Simulation summary

In3 Sb1 Se2 (space group I4/mmm), point defect $\mathrm{Se_{i}}$ (q = 0), 30-atom supercell, referenced to the pure elements by DFT (r2SCAN) (remark: doubtful) => defect formation enthalpy ΔH$_f$ 1.54 eV
Cd2 Hg1 Te3 (space group P$\bar{4}$m2), point defect $\mathrm{V_{Te}}$ (q = 0) (site 2 of 3), 24-atom supercell, referenced to the pure elements by BLYP (remark: doubtful: it includes the strain energy of another functional's geometry) => defect formation enthalpy ΔH$_f$ 0.61 eV
ordered In$_{0.2}$Ga$_{0.8}$P$_{0.5}$Sb$_{0.5}$ (space group Cm), point defect $\mathrm{V_{Sb}}$ (q = 0) (site 1 of 5), 40-atom supercell, referenced to the pure elements by r²SCAN+SOC (remark: doubtful: it includes the strain energy of another functional's geometry) => defect formation enthalpy ΔH$_f$ 2.46 eV
Al1 Cu2 Ta1 (space group P4mm), point defect $\mathrm{Ta_{Al}}$ (q = 0), 32-atom supercell, referenced to the pure elements by hybrid DFT (HSE06) (remark: doubtful: it includes the strain energy of another functional's geometry) => defect formation enthalpy ΔH$_f$ 1.12 eV
C3 N4 Zr7 (space group C2/m), point defect $\mathrm{N_{i}}$ (q = 0), 42-atom supercell, referenced to the pure elements by OFR2 (remark: doubtful: it includes the strain energy of another functional's geometry) => defect formation enthalpy ΔH$_f$ 2.10 eV
Mo1 S6 Se2 Ta3 (space group Imm2), point defect $\mathrm{V_{Ta}}$ (q = 0) (next to 4 S and 2 Se), 24-atom supercell, referenced to the pure elements by DFT (LDA) (remark: doubtful: it includes the strain energy of another functional's geometry) => defect formation enthalpy ΔH$_f$ 6.33 eV
Ag1 W3 (space group Pm$\bar{3}$m), point defect $\mathrm{Ag_{W}}$ (q = 0), supercell size: 32 atoms, chemical potential limit: W-rich by DFT (r2SCAN) => defect formation enthalpy ΔH$_f$ -1.42 eV
Au2 O1 Rb4 (space group C2/m), point defect $\mathrm{V_{Rb}}$ (q = 0) (16-fold site), 35-atom supercell, referenced to the pure elements by hybrid DFT (HSE06) (remark: doubtful: it includes the strain energy of another functional's geometry) => defect formation enthalpy ΔH$_f$ 1.76 eV
In2 N6 Sc3 Y1 (space group P$\bar{3}$m1), point defect $\mathrm{V_{In}}$ (q = 0), 36-atom supercell, referenced to the pure elements by hybrid DFT (HSE06) (remark: doubtful: it includes the strain energy of another functional's geometry) => defect formation enthalpy ΔH$_f$ 6.49 eV
Cd3 S1 Te5 Zn3 (space group P1), point defect $\mathrm{V_{Cd}}$ (q = 0) (site 1 of 3), 24-atom supercell, referenced to the pure elements by DFT (r2SCAN) => defect formation enthalpy ΔH$_f$ 2.72 eV
Al1 Ga2 Rh4 Y1 (space group R$\bar{3}$m), point defect $\mathrm{V_{Rh}}$ (q = 0) (14-fold site), 32-atom supercell, referenced to the pure elements by r²SCAN+SOC (remark: doubtful: it includes the strain energy of another functional's geometry) => defect formation enthalpy ΔH$_f$ 2.15 eV
Bi1 Pd14 Zr1 (space group P4/mmm), point defect $\mathrm{N_{i}}$ (q = 0), 32-atom supercell, referenced to the pure elements by r²SCAN+D3(BJ)+SOC (remark: doubtful: it includes the strain energy of another functional's geometry) => defect formation enthalpy ΔH$_f$ 1.59 eV
C3 P2 Ti5 (space group R$\bar{3}$m), point defect $\mathrm{V_{C}}$ (q = 0) (site 1 of 2), 40-atom supercell, referenced to the pure elements by hybrid DFT (HSE06) (remark: doubtful: it includes the strain energy of another functional's geometry) => defect formation enthalpy ΔH$_f$ 2.52 eV
Ta2Mo2Se5Te3 (space group P1), neutral Ta vacancy (next to 5 Se and 1 Te), 24-atom cell, from the pure elements by DFT (LDA) (remark: doubtful: it includes the strain energy of another functional's geometry) => defect formation enthalpy ΔH$_f$ 3.46 eV
Rb1 S1 Tl1 (space group C2/m), point defect $\mathrm{Tl_{S}}$ (q = 0), 36-atom supercell, referenced to the pure elements by r²SCAN+D3(BJ) => defect formation enthalpy ΔH$_f$ 3.52 eV
Fe5Ge (space group P-3m1), neutral Ge vacancy, 36-atom cell, Fe-rich by DFT (r2SCAN) => defect formation enthalpy ΔH$_f$ 1.79 eV